{"formula": "hexagonal MoSe4W", "sg": "#187", "case": "+0.75% biaxial strain in the (0001) plane", "xc": "PET-OMAD-S+D3(BJ) (machine-learned potential)", "strain energy [meV atom⁻¹]": 1.613, "average in-plane stress (σxx + σyy)/2 (tensile > 0) [GPa]": 1.813}
{"formula": "orthorhombic Mo2Si6W", "sg": "#21", "case": "+1% uniaxial strain along [100]", "xc": "PET-MAD-S 1.6 (machine-learned potential)", "strain energy [meV atom⁻¹]": 1.431, "σ (uniaxial, tension positive) [GPa]": 3.401}
{"formula": "CdZnSn4O10", "sg": "Amm2", "case": "-2% biaxial strain in the (010) plane", "xc": "PBEsol", "strain energy [meV atom⁻¹]": 8.728, "average in-plane stress (σxx + σyy)/2 (tensile > 0) [GPa]": -4.871}
{"formula": "In6PtGe2O9", "sg": "Fm-3m", "case": "+1% biaxial strain in the (001) plane", "xc": "SevenNet-l3i5 (machine-learned potential)", "strain energy [meV atom⁻¹]": 1.180, "average in-plane stress (σxx + σyy)/2 (tensile > 0) [GPa]": 1.267}
{"formula": "cubic AgCu2Sn", "sg": "#225", "case": "+1.5% biaxial strain in the (111) plane", "xc": "PET-MAD-S 1.6 (machine-learned potential)", "strain energy [meV atom⁻¹]": 4.252, "average in-plane stress (σxx + σyy)/2 (tensile > 0) [GPa]": 2.875}
{"formula": "β-CSi", "case": "+1.5% biaxial strain in the (111) plane", "xc": "EDIP (force field)", "strain energy [meV atom⁻¹]": 7.262, "average in-plane stress (σxx + σyy)/2 (tensile > 0) [GPa]": 7.337}
{"formula": "W2MoS3Se3", "case": "sheet, +1.2% uniaxial strain in its plane, at right angles to a shortest lattice vector", "xc": "Stillinger-Weber (force field)", "strain energy [meV atom⁻¹]": 1.500, "uniaxial stress as force per unit width (positive for tension) [N/m]": 1.338}
{"formula": "hexagonal WSi2", "sg": "P6222", "case": "-1.5% biaxial strain in the (0001) plane", "xc": "r2SCAN", "strain energy [meV atom⁻¹]": 9.092, "average in-plane stress (σxx + σyy)/2 (tensile > 0) [GPa]": -7.530}
{"formula": "tetragonal AsIn3P2", "sg": "#119", "case": "+0.8% biaxial strain in the (100) plane", "xc": "PBEsol", "strain energy [meV atom⁻¹]": 1.264, "average in-plane stress (σxx + σyy)/2 (tensile > 0) [GPa]": 0.959}
{"formula": "trigonal Cd2Cl6Zn", "sg": "#164", "case": "+4.5% uniaxial strain along [11-20]", "xc": "PBE+D3(BJ)", "strain energy [meV atom⁻¹]": 4.590, "σ (uniaxial, tension positive) [GPa]": 1.309}
{"formula": "tausonite (O3SrTi)", "case": "-1% biaxial strain in the (001) plane", "xc": "PBE", "strain energy [meV atom⁻¹]": 2.955, "average in-plane stress (σxx + σyy)/2 (tensile > 0) [GPa]": -3.683}
{"formula": "monoclinic AlIMgSe2", "sg": "#10", "case": "+5.4% shear strain between [001] and [010]", "xc": "PBEsol", "strain energy [meV atom⁻¹]": 2.840, "shear stress [GPa]": 0.634}